Calculated properties

tetragonal CaPtLi2 (P4/mmm) by r2SCAN+SOC -> computed VBM–CBM gap 0.00 eV
trigonal Ti2CN4 (P-3m1) by DFT-PBEsol -> directional harmonic mean hole mass ⟨1/mh*⟩⁻¹ 1.042 m0, GH 27.96 GPa, aggregate Young's modulus Y (VRH) 79.85 GPa, single-crystal elastic constant C11 219.2 GPa, single-crystal elastic constant C12 165.2 GPa
cubic Ag3VTe4 (P-43m), under biaxial strain of +2% in the (110) plane by DFT-HSE06 -> mass density 5.249 g/cm3, mean nearest-neighbour distance 2.639 Å, shortest center-to-vertex distance in the Ag coordination polyhedron 2.750 Å, d_max from Ag to its first coordination shell 2.768 Å, strain perpendicular to the (110) plane -1.791 %
orthorhombic MgZrCo (Cmcm) by DFT-PBEsol -> electronic density of states near the Fermi level (within about 0.2 eV) 0.701 states/eV per atom, GH 36.12 GPa, aggregate Young's modulus Y (VRH) 93.36 GPa, Poisson's ratio νH in the Hill approximation 0.292, longitudinal sound velocity vl (polycrystalline) 4.793 km s⁻¹, polycrystalline shear wave velocity 2.597 km s⁻¹
tetragonal Cs3RbMg4Bi4 (I4mm) by DFT-PBEsol (remark: doubtful) -> total (electronic + ionic) dielectric constant 14.4
Sr3CaN2Br2 (Pm) by DFT-PBEsol -> average distance between Sr and its 3 nearest neighbours 2.598 Å, average distance between Ca and its 3 nearest neighbours 2.486 Å
tetragonal Cu10CoNi (I4/mmm) by DFT-PBEsol -> computed VBM–CBM gap 0.00 eV
triclinic Lu5ScWO12 (P1), using the YLu5WO12 cell parameters by DFT-PBEsol -> computed minimum direct energy gap 2.932 eV
hexagonal TiCoGe (P-62m), under biaxial strain of +1.2% in the (0001) plane by DFT-r2SCAN (remark: doubtful: the cells may be in different spin or electronic states, so their differences needn't come from the stated change) -> net spin moment 0.37 μB/atom
orthorhombic HfGe2TiO8 (Imm2) by DFT-PBEsol -> average volume per atom 10.5 Å^3/atom
monoclinic SrIn2I4 (C2/m), pressurized to 1 GPa by DD-r2SCANH+SOC -> computed minimum direct energy gap 3.507 eV
Au4Al2Sn3BiSb2 (I-42m), on the lattice of Au4In2Sn3BiSb2 by DFT-r2SCAN -> electronic density of states near the Fermi level (within about 0.4 eV) 0.395 states/eV per atom